| Crystal | Symmetry | Method | G_VRH [GPa] | Young's modulus (Voigt–Reuss–Hill average) [GPa] | Elastic stiffness constant C11 [GPa] | Elastic stiffness constant C12 [GPa] | Elastic stiffness constant C13 [GPa] | Elastic stiffness constant C33 [GPa] |
|---|---|---|---|---|---|---|---|---|
| Co4Ni5 | I4/mmm | EAM (force field) | 74.78 | 197.0 | 307.1 | 78.02 | 152.8 | 232.6 |
| Rh₄Ir₅ | I4/mmm | PET-MAD-S 1.6 (machine-learned potential) | 176.1 | 435.5 | 529.4 | 118.4 | 180.1 | 463.2 |